Within HSE06 hybrid DFT, ordered PbZr0.5Ti0.5O3 (P4mm) is found to have a calculated E_gap of 3.50 eV.
Within r2SCAN+rVV10, ordered Y3Al0.5Ga0.5C (Fm-3m) is found to have a calculated E_gap of 0.00 eV.
Within DFT (PBE), ordered Sn0.25Si0.25Ge0.5 (Pm) (+1.5% biaxial strain in the (100) plane, other dimensions held) is found to have a calculated E_gap of 0.00 eV.
Al3PAs2 (P3m1) was studied in DFT-LDA, where its calculated E_gap equals 1.29 eV.
YSc6AlN8 (yttrium scandium aluminum nitride) (C2/m) (+1.6% uniaxial strain along [001]) was studied in DFT (PBE), where its calculated E_gap equals 0.17 eV.
Within HSE06 hybrid DFT, Al2NP (P3m1) (+1% biaxial strain in the (0001) plane) is found to have a calculated E_gap of 0.33 eV.
Within DFT (PBE), a sheet of Bi3SbSe6 is found to have a calculated E_gap of 0.72 eV.
SnGe5Se6 (Pm) was studied in DFT (PBE) (remark: doubtful: the gap is so narrow that the bands may be crossed or inverted), where its calculated E_gap equals 0.09 eV.